Calculated properties

At the r2SCAN level, a neutral vacancy on the C sublattice (V_C) in hexagonal Zr3Al3C5 (P63/mmc) (C-rich) shows a formation energy of 2.1 eV.
According to r2SCANh, a neutral O vacancy in Sc3AlO6 (R-3) (O-rich) has a formation energy of 7.1 eV.
At the r2SCAN level, a neutral N vacancy in HfZr4N5 (I4/m) (N-rich) shows a formation energy of 3.5 eV.
According to r2SCAN, a neutral N vacancy in LiTi2N3 (Immm) (N-rich) has a formation energy of 1.9 eV.